Simulation summary

r2SCAN on r2SCAN+rVV10 geometries run on low-cristobalite SiO2 (101) facet terminated by single silanols at 4.9/nm², N atom (in a molecule with no bond to the surface; bonded to 2 C and Si) of intact adsorbed SiMe2(NMe2)2, 0.61 nm⁻² coverage finished: Bader atomic charge q(N) in the electronic ground state = -1.58 e, Bader charge on core-ionised N, counting the hole's positive charge = -1.34 e, Bader electrons gained by the adsorbate upon core-hole creation (overestimates the charge transfer) = 0.05
HSE06-D3(BJ)//r2SCAN+rVV10 run on a-HfO2 with an OH site density of 6.7 sites/nm², reaction GeH4 → GeH3* + H* (with the H going to the surface's O), 1.19 nm² surface unit cell (remark: not checked against measurements; one patch of a glass that a learned potential made; other bonds change too) finished: reaction energy with the products still adsorbed, referenced to the separated reactants = 0.20 eV
HSE06 hybrid DFT run on aluminum antimonide (AlSb), Al-site Cu (Cu(Al)), in the q = -2 charge state (remark: its small supercell probably lowers the symmetry) finished: Cu–Sb interatomic distance (4 closest Sb neighbours) = 2.56 Å, stretching force constant between copper and each of its 4 nearest antimony atoms = 3.6 eV/Å²
r2SCAN meta-GGA run on diamond (carbon), Ce at a substitutional site (Ce(C)), in the q = +2 charge state finished: Ce off-centering distance d_off = 0.34 Å
harmonic transition-state theory on RPBE//rev-vdW-DF2 run on surface reaction Rh(CH2CHCH2)2_ads → Rh(CH2CHCH2)(CH2CHCH)_ads + H_ads on RhAl(110), Al/Rh termination finished: log10(kf/s⁻¹) at 200 °C = 10.1, log10(kf/s⁻¹) at 300 °C = 10.7, log10(kf/s⁻¹) at 400 °C = 11.1, common logarithm of the rate constant of the back reaction in s⁻¹ per site, at 300 °C and unit coverages = 4.7
rev-vdW-DF2 run on Ni-terminated δ-Ni2Si(100) with In substituted for one Si atom 0.6 Å below the surface, In relaxes to an off-site position, axes chosen so that b < a < c (remark: run without spin, though it may be magnetic) finished: In z-coordinate relative to the top atoms of the clean slab (positive towards vacuum) = 0.24 Å, off-site relaxation distance of indium = 0.87 Å, nearest In–Ni separation = 2.50 Å, Bader net atomic charge Q(In) = 0.35 e, maximum atomic displacement d_max in the host = 0.19 Å
transition-state theory on r2SCAN+rVV10 run on a-Al2O3 with an OH site density of 7.2 sites/nm², reaction O-[C4H12NSi]* + MoOCl4 → O-MoCl4(O[C4H12NSi])* at a full inhibitor layer of bis(dimethylamino)dimethylsilane (bound by SiMe2(NMe2)2 + H* → SiC4H12N* + C2H7N; 1.8 per nm²), 1.11 nm² periodic slab, gas held at 10 Pa (remark: not checked against measurements; from a constrained structure, not a true saddle; one patch of a glass that a learned potential made; the slab has a lower form; with estimated vibrations) finished: log10 of the pre-exponential factor for the reaction from the adsorbed state in s⁻¹ at 400 °C = 12.3, lg(k/s⁻¹) for the reaction starting from the adsorbed state, 400 °C = 1.3
PBEsol ΔSCF on r2SCAN+rVV10 geometries run on clean Si-Co-Si trilayer-terminated CoSi2(111), surface Si atom (bonded to 3 Co and 3 Si, and to C of the adsorbate; 0.6 Å above the adsorbate-free surface's top heavy atom) beside intact adsorbed acetone, 0.91 nm⁻² coverage (remark: its lab check passed, but had no case like this; a bond of the surface opens) finished: Fermi-referenced Si 2p3/2 XPS binding energy calibrated to a single measured peak = 99.48 eV, Si 2p3/2 CLS relative to the substrate component = -0.10 eV
HSE06 (relaxed in HSE06) run on O-site N dopant in amorphous InGaZnO (In/Ga/Zn = 3/1/2), O position, pre-defect bond distances (Å): 1.88 (Ga), 1.98 (Zn), 2.11 (In), 2.27 (In), EC − EF = 0, ref. ½N2 and ½O2 (remark: a learned potential made the glass; not checked against measurements, and a related check on crystals missed; one site in one model; may include the glass's own relaxation) finished: energy of formation for charge state +1 = 5.30 eV, energy of formation for charge state -1 = 3.40 eV
rev-vdW-DF2 run on reaction Ru(Me-amd)(CO)2* → Ru(Me-amd)(CO)* + CO* on Ru(10-11), Me-amd: N,N'-dimethylacetamidinate (remark: this method missed its lab check) finished: forward barrier Ea,fwd, referenced to the adsorbed reactant = 0.39 eV
r2SCAN-D4//ωB97X-D3(BJ) run on the gas-phase addition OsO4 + SiH4 → OsH(O)3(SiH3O) (remark: not checked against measurements; a species has a lower, rearranged form) finished: H(products) − H(reactants) at 298 K = -4.2 kJ mol⁻¹
rev-vdW-DF2//r2SCAN+rVV10 run on Si0.5Ge0.5(100)(2×1) with one Cl per dimer atom, etch step (*Ge)(*Si)SiCl2 → the surface without it + SiCl2(g) (SiCl2 leaving; once the site has reacted with 1 Cl2), surface unit cell of 1.22 nm² (remark: not checked against measurements; includes the strain of a crowded layer; one random arrangement of the alloy) finished: ΔE to the adsorbed final state, prior to desorption = 1.19 eV
B2GP-PLYP-D3(BJ)//ωB97X-D3(BJ) run on dissociative electron capture by Se(SH)2 in the gas phase giving Se(SH) + SH⁻ (remark: not checked against measurements) finished: 0 K thermochemical limit for the reaction = -0.08 eV
r2SCAN meta-GGA run on beta-silicon nitride, H at an interstitial site complexed with H at an interstitial site (H(i)–H(i)), lowest-energy configuration for each charge state (remark: the pair may not be bound; not checked against measurements) finished: charge-state transition level (0/2+) referenced to the VBM = 0.67 eV, pressure coefficient of the (+2/0) transition level relative to the valence band maximum = -11 meV/GPa, ∂(E_CBM − ε(+2/0))/∂P = 25 meV/GPa
B2GP-PLYP-D3(BJ)//ωB97X-D3(BJ) run on gas-phase dissociative electron attachment e⁻ + SbHMe2 → SbMe2⁻ + H (remark: not checked against measurements) finished: 0 K thermochemical limit for the reaction = 1.92 eV
RPBE run on Ni_4 on clean ZrN(100), minimum-energy configuration found, non-reacted with the surface (remark: the same calculation in r2SCAN+rVV10 missed its lab check; the flat form isn't level) finished: cluster binding energy per atom vs. separated adatoms on the surface (positive = bound) = 0.57 eV, E_(N−1) + E1 − EN (adsorbed clusters and isolated adatom) = 1.01 eV, formation energy per metal atom (reference: bulk metal) = 0.82 eV, per-atom atomization energy of the supported cluster, to free atoms and the bare surface = 3.32 eV, splitting energy into 2-atom + 2-atom adsorbed clusters = 0.72 eV
r2SCAN meta-GGA run on InGaZnO4 (amorphous, low density, 5.53 g/cm³), 96 O atoms, defect-free quenched configuration #5 (remark: not checked against measurements; a learned potential made the glass) finished: std dev of initial-state ΔBE(O 1s) over atomic sites = 0.41 eV, lowest O 1s core-electron binding energy (CEBE) shift from the site average in the initial-state picture = -0.94 eV, maximum ΔEB(O 1s) (initial-state, relative to the atoms' mean) = 0.98 eV
r2SCAN with HSE06 band edges run on wurtzite beryllia, Be-site Cu (Cu(Be)), each chemical potential set to the energy per atom of the pure element (remark: not checked against measurements) finished: defect formation energy at mid-gap = 5.73 eV, ground-state defect charge for EF − EV = Eg/2 = -1 e
rev-vdW-DF2 run on interstitial nitrogen in the subsurface region of stepped Mo(321), energetically most favourable site 2.15–4.3 Å into the slab, at 1.8 N atoms per square nanometre (remark: this method missed its lab check on pure metals) finished: absorption energy of N relative to NH3(g) − 3/2 H2(g) (negative = exothermic) = 1.08 eV, energy relative to the adsorbed state N* = 1.88 eV
rev-vdW-DF2 run on TiI3(ads) → TiI2(ads) + I(ads) on Si-terminated C54-phase TiSi2(111) (remark: this method puts whole depositions too far uphill) finished: ΔrE for separately adsorbed species = 0.09 eV
PBE0-D3(BJ)/SMD//B3LYP-D4 run on aqueous cleavage of the Si-O bond of Si(OH)-O at a corner of the prism Si6O9, on the edge between its two triangles, whose other corners bear H (a cluster model of SiO2) by water, neat H₂O, associative path, 3 added explicit H₂O (remark: this method missed its lab check; in ωB97M-V/SMD it lies below a neighboring minimum, so is no barrier from that side) finished: ΔG(TS2, 2 H transfers) vs. separated reactants at 25 °C = 69.0 kJ mol⁻¹
r2SCAN meta-GGA run on 2H-tungsten diselenide, W-site Nb (Nb(W)), 2H polytype, at the measured lattice, charge -1, atom: W with 6 Se at 2.52 to 2.53 Å, 3.3 Å from the defect finished: ground-state q_Bader(W) = 1.05 e, Bader charge difference Δq of W (defective minus pristine crystal) = -0.03 e
r2SCAN meta-GGA run on Mn solute at the CSL-matched Cu(111)‖Ti(0001) interface, energetically preferred interstitial position, 0.66 nm² per solute atom, surface-cell ratio 4:3, rotation angle 30°, -0.6% and -0.6% strain applied to Ti (remark: not checked against measurements; an idealized interface, with no sites tried inside the Ti) finished: energy of the segregated solute minus that of the solute on a substitutional site in bulk Cu = 1.97 eV
r2SCAN+rVV10 run on NH3 adsorbed on the clean Co(0001) surface, molecular adsorption, coverage 1.19 nm⁻² (remark: this method missed its lab check) finished: adsorption energy, negative when adsorption is favourable = -0.98 eV